crystal & case & method & remark & result \\
\hline
low quartz (silicon dioxide) & P(Si)–C(O) complex, charge 0, spin 1/2, about C1 symmetry, nucleus: O with 2 Si at 1.61 to 1.63 Å, 2.81 Å from the atom with the most spin & DFT-HSE06 & - & ¹⁷O A_iso -4.56 MHz; anisotropic part b of the ¹⁷O hyperfine interaction (A∥ = a_iso + 2b) -4.26 MHz; C_Q(¹⁷O) -5.20 MHz; EFG asymmetry (V_xx − V_yy)/V_zz 0.29; integrated spin magnetization in the atom's Voronoi volume 0.024 electrons; N_s↑ − N_s↓ in the atom's PAW sphere 0.001 electrons \\
monoclinic hafnium dioxide & Au(i) defect, charge 0, spin 1/2, about C1 symmetry, nucleus: O with 3 Hf at 2.15 to 2.31 Å and 1 Au at 2.17 Å, 2.17 Å from the atom with the most spin & PBEsol on HSE06 geometries & this charge is never the stable one & ¹⁷O A_iso -22.9 MHz; anisotropic part b of the ¹⁷O hyperfine interaction (A∥ = a_iso + 2b) -12.2 MHz; C_Q(¹⁷O) -2.98 MHz; integrated spin magnetization in the atom's Voronoi volume 0.073 electrons \\